Simulation summary

Q: What does HSE06 give for a nearest-neighbor C_Al–Mg_Al pair in alpha-Al2O3 (charge +1, spin 1/2, about C1 symmetry, nucleus: Al with 6 O at 1.86 to 1.96 Å, 1.91 Å from the atom with the most spin) (remark: the isotropic part lacks core polarization)?
A: The isotropic ²⁷Al hyperfine coupling a is -16.2 MHz and the axial ²⁷Al hyperfine coupling b (A∥ = a + 2b) is 1.09 MHz.

Q: What does DD-PBE0 on HSE06 geometries give for a nearest-neighbor Zn_Al–H_i pair in AlN (charge -1, spin 1/2, about Cs symmetry, nucleus: Al with 4 N at 1.88 to 1.91 Å and 1 H at 1.96 Å, 1.96 Å from the atom with the most spin, mean of 2 alike) (remark: this charge is never the stable one; the isotropic part lacks core polarization)?
A: The isotropic ²⁷Al hyperfine coupling a is -15.0 MHz and the axial ²⁷Al hyperfine coupling b (A∥ = a + 2b) is 1.54 MHz.